| compound | space group | case | functional | result |
|---|---|---|---|---|
| monoclinic NaS2Sb | - | started as P-1 | DFT (r2SCAN) | energy relative to the C2/m structure -25.80 meV/atom |
| Ag5Sn2 | P-1, No. 2 | +0.8% biaxial strain in the (010) plane | DFT (r2SCAN) | volume 20 Å³/atom |
| Hf3In2 | R-3m, No. 166 | - | DFT (r2SCAN) | energy of formation -0.1 eV/atom |
| Al4CuLa2Pt | Amm2, No. 38 | - | SevenNet-l3i5 (machine-learned potential) | energy of formation -0.7 eV/atom |
| Ba3SSe2 | P-3m1, No. 164 | +2% biaxial strain in the (11-20) plane | MACE-MPA-0 (machine-learned potential) | volume 37 Å³/atom |
| O6Sb2Zn | C2/m, No. 12 | at 10 GPa | DFT (PBEsol) | mean electron mass 0.22 m_e |
| MgO8Te2Zn | P2, No. 3 | on the lattice of MgZnW2O8 | HSE06@PBE | calculated band gap 2.9 eV |
| CaGePt2Zn | P4/nmm, No. 129 | on the lattice of CaPt2ZnSi | AM05 | density of states within about 0.2 eV of the Fermi level 0.481 states/eV per atom |